| crystal | symmetry | lab value | functional | remark | E_f [eV/atom] |
|---|---|---|---|---|---|
| Cs3SO4Cl | P-43m | - | PBEsol | - | -1.87 |
| Rh2Fe3 | I4/mmm | - | PBEsol | - | 0.03 |
| HfZr2RuN4 | P-6m2 | - | r²SCAN+SOC | - | -1.08 |
| Mg2Zn3S3Se2 | R3m | - | vdW-DF3-opt2 | - | -1.01 |
| NaLiPdF6 | P312 | - | mBEEF | - | -2.34 |
| AsTeS | C2/m | - | PBEsol | - | -0.04 |
| ordered MgS0.8Se0.2 | C2/m | - | PET-OMat-S (machine-learned potential) | - | -1.39 |
| VRuO4 | Cmmm | - | PBEsol | - | -1.76 |
| Rb3LaI6 | C2/m | - | SevenNet-0 (machine-learned potential) | - | -1.66 |
| Ti5Mo | Cmmm | - | HSE06 | - | -0.01 |
| La3AsO6 | R-3 | - | r²SCAN+D3(BJ)-ATM | - | -2.96 |
| Mg2Rh6C | Fm-3m | - | rev-vdW-DF2 | - | -0.22 |
| ZrTiAu | I4mm | - | r²SCAN | - | -0.42 |
| B4Al3Sb4As3 | R3m | - | HSE06 | doubtful: it includes the strain energy of another functional's geometry | 0.08 |
| CaOBr | C2/m | - | rSCAN | doubtful: it includes the strain energy of another functional's geometry | -2.26 |
| Hf2GaZn3 | R-3m | - | MS2 | doubtful: it includes the strain energy of another functional's geometry | -0.34 |
| YTlSe3 | R3m | - | rev-vdW-DF2 | - | -1.03 |
| Bi2Se3 | P-3m1 | Bi2Se3 (R-3m): formation enthalpy = -0.3016 eV/atom (298.15 K, selected average of experimental determinations) | rev-vdW-DF2 | - | -0.39 |
| Mg4HgZnO6 | P-3m1 | - | AM05 | - | -2.10 |
| Sn2Ge2STe3 | R3m | - | r²SCAN | - | -0.17 |
| ordered Hf0.25Ti0.75S2 | R-3m | - | PBEsol | - | -1.39 |
| L21 Rh2CuSn | - | - | PET-OMAD-S (machine-learned potential) | - | -0.37 |
| HfNiGe | Pnma | - | vdW-DF-cx | doubtful: it includes the strain energy of another functional's geometry | -0.76 |
| half-Heusler YNiSb | - | - | LDA | - | -1.00 |
| Sc4PS3 | Pm-3m | - | PET-OMAD-S (machine-learned potential) | - | -1.95 |
| Hf6PtAl2 | P-62m | - | vdW-DF3-opt2 | - | -0.47 |
| strontium orthostannate | Pbam | - | PBEsol+D3 | - | -2.64 |
| LiKSO4 | I-4 | - | SevenNet-l3i5 (machine-learned potential) | - | -1.89 |
| LaPdCu2 | R3m | - | r²SCAN+rVV10 | - | -0.36 |
| RbZnAlBr6 | P312 | - | PET-OMAD-S (machine-learned potential) | - | -1.28 |
| FeGa2Se4 | I-42m | - | r²SCAN | - | -0.62 |
| Zn2Cl3Br | Pmm2 | - | rVV10 | - | -1.26 |